| crystal | symmetry | case | theory | remark | result |
|---|---|---|---|---|---|
| CuPtBa₂ | R3m, rhombohedral | - | HSE06 | - | theoretical band gap 0.00 eV |
| Cu₃LaBa₂O₇ | P4mm, tetragonal | Br substitutional on O (site 3 of 4), 1/28 substitution | optB88-vdW | doubtful: it includes the strain energy of another functional's geometry | substitution energy 2.98 eV |
| ordered PbSnSTe₀.₂₅Se₀.₇₅ | Cm, monoclinic | - | PET-OMat-S (machine-learned potential) | - | highest zone-centre vibration of the computed cell 213.6 cm⁻¹ |
| TiCdTeO₆(112̄0) slab | P312, trigonal | film thickness 5.2 Å | PBEsol | - | ionization energy 7.61 eV |
| Sc4S3 | Cmmm | Te substituting for S (site 1 of 2), 1 in 12 | r²SCAN+D3(BJ) | - | density of states within about 0.4 eV of the Fermi level 0.547 states/eV per atom |
| Pd₃RhGe₄ | Pm, monoclinic | neutral Pd self-interstitial, 32 atoms per supercell, pure elements as reference | PBEsol | - | defect formation energy 1.01 eV |
| Cu₂K₂SiC₃ | I4mm, tetragonal | - | HSE06 | - | mean electron mass 0.51 m_e |
| GaHfSc₂(110) slab | P4/mmm, tetragonal | film thickness 9.0 Å | HSE06 | - | density of states within about 0.2 eV of the Fermi level 0.826 states/eV per atom |